Calculated properties

formula; space group; system; experiment; functional; remark; ionization potential [eV]
(101̄0) Al₆As₅P surface; P31m; t_film = 12.1 Å; -; GGA-PBE; -; 5.44
(100) In₃AsSb₂ surface; I4̄m2; t_film = 9.1 Å; -; HSE06; -; 4.97
Hf₂SnS₆; -; ultrathin sheet; -; HSE06; -; 7.12
(110) alpha-tin monosulfide surface; -; t_film = 5.7 Å; SnS (Pnma): ionisation energy = 4.71 eV (single crystal, 300 K, XPS); GGA-PBE; -; 5.30
I-copper tungsten sulfide; I4̄2m; ultrathin sheet, number of layers: 4; -; rev-vdW-DF2; -; 5.87
(010) GeSi₂N₄ surface; P2₁/m; t_film = 5.9 Å; -; HSE06@PBE; -; 7.05
Zr₄TeS₃Se₄; -; ultrathin sheet; -; RPBE; doubtful; 5.54
SiO2; Cc; (010) surface, 12.8 Å film; SiO2 (amorphous): ionisation energy = 9.4 eV; WC; -; 6.31
LiBiCl2Br2; Cmmm; sheet, 5 layers; -; r2SCAN+rVV10; -; 7.02
(010) Si₂COS surface; Cc; t_film = 9.3 Å; -; GGA-PBEsol; -; 6.23
Sr2TiSnO6; I4/m; (100) surface, 5.6 Å film; -; GGA-PBE; -; 5.40
(010) In₂AlPSb₂ surface; Cm; t_film = 8.8 Å; -; HSE06; -; 5.35
(110) Cd₃SSe₂ surface; Cmc2₁; t_film = 8.5 Å; -; LAK; -; 6.28
Ga2TeSe; P-3m1; sheet, 2 layers; -; LAK; -; 5.63
(100) CuNbO₃ surface; C2/m; t_film = 5.1 Å; -; AM05; -; 6.19
(112̄0) Cd₂SeTe surface; P3m1; t_film = 4.4 Å; -; r²SCAN; -; 5.97